DFT results

With PET-OMAD-S (machine-learned potential), we obtain for Ca3PCl3 (Pm-3m) a longitudinal sound velocity v_l (polycrystalline) of 5.914 km/s, a speed of sound (shear waves, polycrystal) of 3.533 km/s and a θ_D^el of 396.1 K.
With GGA-PBEsol, we obtain for CaIrO4 (P2_1/c) a longitudinal sound velocity v_l (polycrystalline) of 5.526 km/s, a speed of sound (shear waves, polycrystal) of 2.981 km/s and a θ_D^el of 438.1 K.
With GGA-PBEsol, we obtain for W2Mo2NbCrC6 (Cm) (remark: doubtful: it relaxed to a cell whose proportions differ from the given one's by over 8%) a longitudinal sound velocity v_l (polycrystalline) of 7.928 km/s, a speed of sound (shear waves, polycrystal) of 4.663 km/s and a θ_D^el of 712.0 K.
With HSE, we obtain for NaLiMnI3Br (P1) a longitudinal sound velocity v_l (polycrystalline) of 1.824 km/s, a speed of sound (shear waves, polycrystal) of 0.907 km/s and a θ_D^el of 88.43 K.
With GGA-PBEsol, we obtain for Al2NP (Pmc2_1) a longitudinal sound velocity v_l (polycrystalline) of 8.727 km/s, a speed of sound (shear waves, polycrystal) of 4.777 km/s and a θ_D^el of 647.0 K.
Calculations on In4AsPSb2 (I-4) with GGA-PBEsol yield a longitudinal sound velocity v_l (polycrystalline) of 3.883 km/s, a speed of sound (shear waves, polycrystal) of 2.099 km/s and a θ_D^el of 223.3 K.
With PET-OMat-S (machine-learned potential), we obtain for Y6In2N (Fm-3m) a longitudinal sound velocity v_l (polycrystalline) of 4.536 km/s, a speed of sound (shear waves, polycrystal) of 2.684 km/s and a θ_D^el of 300.4 K.
Calculations on NaLiRa2Ag2As4 (C222) with GGA-PBEsol yield a longitudinal sound velocity v_l (polycrystalline) of 3.613 km/s, a speed of sound (shear waves, polycrystal) of 2.096 km/s and a θ_D^el of 241.3 K.
Calculations on MgPo (F-43m) with GGA-PBEsol yield a longitudinal sound velocity v_l (polycrystalline) of 2.873 km/s, a speed of sound (shear waves, polycrystal) of 1.339 km/s and a θ_D^el of 135.3 K.
With MACE-MPA-0 (machine-learned potential), we obtain for NpRh3 (R-3m) a longitudinal sound velocity v_l (polycrystalline) of 4.684 km/s, a speed of sound (shear waves, polycrystal) of 2.226 km/s and a θ_D^el of 293.8 K.
With GGA-PBEsol, we obtain for YSc5Rh3Pd3 (Imm2) a longitudinal sound velocity v_l (polycrystalline) of 4.904 km/s, a speed of sound (shear waves, polycrystal) of 2.222 km/s and a θ_D^el of 288.1 K.
Calculations on MnPtNi4 (P2/m) with GGA-PBEsol yield a longitudinal sound velocity v_l (polycrystalline) of 5.598 km/s, a speed of sound (shear waves, polycrystal) of 3.037 km/s and a θ_D^el of 446.2 K.
Calculations on Co4Pd3 (Immm) with GGA-PBEsol yield a longitudinal sound velocity v_l (polycrystalline) of 5.531 km/s, a speed of sound (shear waves, polycrystal) of 2.772 km/s and a θ_D^el of 400.1 K.
With GGA-PBEsol, we obtain for SnGe3Si9C (Cm) a longitudinal sound velocity v_l (polycrystalline) of 6.674 km/s, a speed of sound (shear waves, polycrystal) of 3.945 km/s and a θ_D^el of 483.1 K.
Calculations on Cd3SnPb2As3Sb3 (Cm) with GGA-PBEsol yield a longitudinal sound velocity v_l (polycrystalline) of 3.110 km/s, a speed of sound (shear waves, polycrystal) of 1.493 km/s and a θ_D^el of 157.9 K.
With GGA-PBEsol, we obtain for Cu21Si2Ge (Immm) a longitudinal sound velocity v_l (polycrystalline) of 5.239 km/s, a speed of sound (shear waves, polycrystal) of 2.516 km/s and a θ_D^el of 373.0 K.